With r²SCAN, we obtain for PtTe in R-3m an rms Fermi velocity of 8.74 10⁵ m/s and a r2SCAN mean in-plane plasma frequency ω_p,∥ of 6.83 eV. Calculations on ZrCuGa2 in P4/mmm with r²SCAN yield an rms Fermi velocity of 6.88 10⁵ m/s. Calculations on Ru3Rh3Ge8 in C2 with r²SCAN yield an rms Fermi velocity of 2.38 10⁵ m/s. With r²SCAN, we obtain for Bi2BaKO6 in Fm-3m an rms Fermi velocity of 11.46 10⁵ m/s. With r²SCAN, we obtain for Cd5Rh2 in Pbam an rms Fermi velocity of 5.26 10⁵ m/s and a middle plasma frequency divided by the lowest of 1.3. Calculations on Ru7Ti6Sb3 in P3m1 with r²SCAN yield an rms Fermi velocity of 1.04 10⁵ m/s. With r²SCAN, we obtain for Ga2Cu5Nb6 in P212121 an rms Fermi velocity of 1.23 10⁵ m/s. Calculations on Y2Mg2Ru in I4/mmm with r²SCAN yield an rms Fermi velocity of 6.21 10⁵ m/s and a middle plasma frequency divided by the lowest of 1.0. With r²SCAN, we obtain for La2CCl in P63/mmc an rms Fermi velocity of 4.87 10⁵ m/s and a middle plasma frequency divided by the lowest of 4.5. Calculations on CoWP in Pnma with r²SCAN yield an rms Fermi velocity of 2.95 10⁵ m/s. Calculations on L12 PtFe3 in Pm-3m with r²SCAN yield an rms Fermi velocity of 4.54 10⁵ m/s and a difference in squared plasma frequency (majority spin minus minority spin) of 16.2 eV². Calculations on InCa2N in Cmcm with r²SCAN yield an rms Fermi velocity of 4.70 10⁵ m/s and a plasma frequency anisotropy ω_p,max/ω_p,min of 7.33. Calculations on Ir3RuB in P3m1 with r²SCAN yield an rms Fermi velocity of 6.01 10⁵ m/s. Calculations on Ru4Ni16Ti3P6 in I4mm with r²SCAN yield an rms Fermi velocity of 1.18 10⁵ m/s. Calculations on Bi2Pd2Ra in P4/nmm with r²SCAN yield an rms Fermi velocity of 5.17 10⁵ m/s and a middle plasma frequency divided by the lowest of 2.6. With r²SCAN, we obtain for WTbC2 in Pnma an rms Fermi velocity of 4.28 10⁵ m/s. With r²SCAN, we obtain for Pd2MnIn in Fm-3m an rms Fermi velocity of 9.11 10⁵ m/s. With r²SCAN, we obtain for Sn3Zr5 in P63/mcm an rms Fermi velocity of 3.41 10⁵ m/s. With r²SCAN, we obtain for Ag6BiO8 in Fm-3m an rms Fermi velocity of 2.23 10⁵ m/s. With r²SCAN, we obtain for KAg3O4 in Pm-3n an rms Fermi velocity of 3.15 10⁵ m/s. With r²SCAN, we obtain for RuNi2Ta2 in I4/mmm an rms Fermi velocity of 2.73 10⁵ m/s. Calculations on RuV2 in P-3m1 with r²SCAN yield an rms Fermi velocity of 4.03 10⁵ m/s. Calculations on FeP3 in Pnma with r²SCAN yield an rms Fermi velocity of 3.30 10⁵ m/s. With r²SCAN, we obtain for NiTi2N in Cmcm an rms Fermi velocity of 2.63 10⁵ m/s and a plasma frequency anisotropy ω_p,max/ω_p,min of 1.19. With r²SCAN, we obtain for Zr3AsSe3 in Pm-3m an rms Fermi velocity of 6.37 10⁵ m/s and a plasma frequency anisotropy ω_p,max/ω_p,min of 1.00. With r²SCAN, we obtain for Sn2PdNb4Si in I4/mcm an rms Fermi velocity of 2.14 10⁵ m/s. Calculations on D022 TaNi3 in I4/mmm with r²SCAN yield an rms Fermi velocity of 4.87 10⁵ m/s. With r²SCAN, we obtain for MnLiSe2 in P-3m1 an rms Fermi velocity of 3.61 10⁵ m/s and a difference in squared plasma frequency (majority spin minus minority spin) of 7.4 eV². With r²SCAN, we obtain for Pd2CaAs2 in I4/mmm an rms Fermi velocity of 7.14 10⁵ m/s. Calculations on NiHfSi in Pnma with r²SCAN yield an rms Fermi velocity of 2.59 10⁵ m/s. Calculations on Co9WTi2 in R3m with r²SCAN yield an rms Fermi velocity of 1.97 10⁵ m/s and a difference in squared plasma frequency (majority spin minus minority spin) of -1.2 eV². Calculations on NbTiO2 in R-3m with r²SCAN yield an rms Fermi velocity of 3.21 10⁵ m/s.